r2SCAN+rVV10 with HSE06 band edges predicts that interstitial Se (Seᵢ) in In₂Se₄Te [#87] has a number of unpaired electrons in the +2 charge state of 0.00, a number of unpaired electrons in the +1 charge state of 1, a number of unpaired electrons in the 0 charge state of 0.00 and a number of unpaired electrons in the -2 charge state of 0.00.

r2SCAN with HSE06 band edges gives O-site Cl (Cl_O) in O₄PdSe [#15] (8f (0.02, 0.23, 0.08)) a number of unpaired electrons in the +1 charge state of 0.00, a number of unpaired electrons in the 0 charge state of 1 and a number of unpaired electrons in the -1 charge state of 0.00.

r2SCAN with HSE06 band edges predicts that a H interstitial (Hᵢ) in Mg₃S₂Se [#71] has a number of unpaired electrons in the +1 charge state of 0.00, a number of unpaired electrons in the 0 charge state of 1 and a number of unpaired electrons in the -1 charge state of 0.00.

r2SCAN+rVV10 with HSE06 band edges predicts that As-site Ge (Ge_As) in As₄SnSr₃ [#62] (on the 8d position, fractional coordinates 0.13, 0.53, 0.96) has a number of unpaired electrons in the +1 charge state of 0.00, a number of unpaired electrons in the 0 charge state of 1 and a number of unpaired electrons in the -1 charge state of 0.00.

r2SCAN with HSE06 band edges predicts that Sb on Sn's site in SrSnTeO6 [P312] (remark: further charges may be stable) has a number of unpaired electrons in the +1 charge state of 0.00 and a number of unpaired electrons in the 0 charge state of 1.

r2SCAN with HSE06 band edges predicts that Sc vacancy in calcite-type ScBO3 [R-3c] has a number of unpaired electrons in the -2 charge state of 1 and a number of unpaired electrons in the -3 charge state of 0.00.

r2SCAN+rVV10 with HSE06 band edges predicts that N on S's site in BaPdS2 [Cmcm] (remark: further charges may be stable) has a number of unpaired electrons in the +1 charge state of 0.00 and a number of unpaired electrons in the 0 charge state of 1.

r2SCAN with HSE06 band edges predicts that S-site F (F_S) in nowackiite (As₄Cu₆S₁₂Zn₃) (Wyckoff 9b, (x, y, z) = (0.11, 0.36, 0.74)) (remark: further charges may be stable) has a number of unpaired electrons in the 0 charge state of 1, a number of unpaired electrons in the -1 charge state of 0.00 and a number of unpaired electrons in the -3 charge state of 0.00.